{"compound": "bare Ru(0001)", "system": "bis(ethylcyclopentadienyl)ruthenium adsorbed on a full inhibitor layer of HCOOH (bound by HCOOH → CHO2* + ½ H2; 7.6 per nm²), less one molecule per cell,, 1.57 nm² cell", "method": "optB88-vdW//r2SCAN+rVV10", "remark": "not checked against measurements", "molecular adsorption energy (negative if bound) [eV]": -1.00}
{"compound": "bare W(110) surface", "system": "bis(cyclopentadienyl)dimethylhafnium adsorbed on a full inhibitor layer of butanal (bound by butanal → C4H7O* + ½ H2; 4.0 per nm²), lateral cell area: 1.48 nm²", "method": "r2SCAN+rVV10", "remark": "not checked against measurements", "molecular adsorption energy (negative if bound) [eV]": -0.52}